TlHg5Br11 (C2/m) | r2SCAN+rVV10 | Tl 6s orbital occupancy per atom 2.0 | barycentre of the filled part of the Tl 6s band referenced to the valence band edge E_v -3.38 eV | Tl 6p orbital occupancy per atom 0.8 | Hg 5d orbital occupancy per atom 9.9 | barycentre of the filled part of the Hg 5d band referenced to the valence band edge E_v -5.64 eV | Br 4p orbital occupancy per atom 5.5
NaUO2F2 (P21/c) | r2SCAN+U | F 2p orbital occupancy per atom 5.5 | barycentre of the filled part of the F 2p band referenced to the valence band edge E_v -4.22 eV
Ba3PdZn3 (C2/m) | r2SCAN | Ba 5p orbital occupancy per atom 6.0 | occupied Ba 5p band centre relative to E_F -14.24 eV | Pd 4d orbital occupancy per atom 9.7 | occupied Pd 4d band centre relative to E_F -2.95 eV | Zn 3d orbital occupancy per atom 10 | occupied Zn 3d band centre relative to E_F -7.36 eV
Ni3ZnSi5 (C2/c) | r2SCAN | Ni 3d orbital occupancy per atom 8.9 | occupied Ni 3d band centre relative to E_F -3.23 eV | Zn 3d orbital occupancy per atom 9.9 | occupied Zn 3d band centre relative to E_F -7.65 eV | Si 3p orbital occupancy per atom 2.9 | occupied Si 3p band centre relative to E_F -4.66 eV